compound	space group	system	theory	remark	result
GeSc$_2$Te$_4$	-	freestanding sheet, +0.8% uniaxial strain along the shortest lattice vector	DFT-HSE06	-	E$_{vac}$ − E$_{VBM}$ 5.5 eV
Sn$_2$N$_2$S	Immm	-	revPBE	-	incompressibility 85 GPa
MoCo2Si6	P-3m1	at 5 GPa	rev-vdW-DF2	-	calculated band gap 0.0 eV
Sb$_2$Te$_3$	-	freestanding sheet	DFT (LDA)	-	conduction band minimum below the vacuum level 4.4 eV
NbW3S4Se4	Pm	+1.5% uniaxial strain along [010]	r2SCAN+D3(BJ)	-	volume per atom 20 Å3/atom
Ga3P2As	P3m1	-	DFT (LDA)	-	calculated lowest direct band-gap energy E$_{dir}$ 1.152 eV
LiInO2	P4/nmm	+0.75% biaxial strain in the (001) plane	PBE+D3(BJ)	without LO-TO splitting	highest Γ-point phonon frequency 698 cm-1
InVSe4	P21/c	-	MACE-MPA-0 (machine-learned potential)	without LO-TO splitting	highest Γ-point phonon frequency 199 cm-1
Ca2NdFe3O7	Pmm2	-	PBE+U	-	formation energy per atom -2.4 eV atom⁻¹
Pb$_6$SSe$_3$Te$_2$	Pm	-3% strain applied along the [001] axis	GFN1-xTB (tight binding)	-	strain energy 3.285 meV per atom; tension-positive uniaxial stress -1.297 GPa
B$_2$CoNi	P4/mmm	-	MACE-MPA-0 (machine-learned potential)	-	incompressibility 364 GPa
IrInP	F-43m	-	PET-MAD-S 1.6 (machine-learned potential)	-	volume per atom 19 Å3/atom